## dimerized Ge(100)-(2×1) slab with one Ge–OH and one Ge–H bond per dimer (all Ge–OH on the same side of the row), band of the rock of CH2 bonded to C and N (mixed with the rock of CH3 bonded to C; rock of CH3 bonded to N; the higher in wavenumber of 2 such; 2 modes per cell) at the reacting site after the step O-H* + Hf(NEtMe)4 → O-Hf(NEtMe)3* + HNEtMe, 1.3 nm² supercell
r2SCAN+rVV10 results
remark: the product may have lower forms
contribution of the assigned motion to the band: 31 %

## α-cristobalite SiO₂(101) surface with 4.9 single silanol groups per nm², band of the wag of CH2 bonded to two C (one mode per cell) at the reacting site after the step O-H* + Si(nPr)Cl3 → O-Si(nPr)Cl2* + HCl, 1.6 nm² supercell
r2SCAN+rVV10 results
remark: the product may have lower forms
contribution of the assigned motion to the band: 65 %

## hydroxylated α-Al₂O₃(0001) (15.3 bridging OH/nm²), band of the bend of OH bonded to two Al (mixed with the rock of CH3 bonded to Si; the 2nd highest in wavenumber of 3 such; 2 modes per cell) at the reacting site after the step O-H* + SiMe3Cl → O-SiMe3* + HCl, 1.4 nm² supercell
r2SCAN+rVV10 results
remark: the product may have lower forms
contribution of the assigned motion to the band: 51 %

## clean (2 × 1) Si(001) surface, band of the wag of NH2 bonded to Si (one mode per cell) at the reacting site after the step NH3(g) → NH2* + H* (at the two atoms of one dimer (bare Si and bare Si)), 2.4 nm² supercell
r2SCAN+rVV10 results
remark: the product may have lower forms
contribution of the assigned motion to the band: 68 %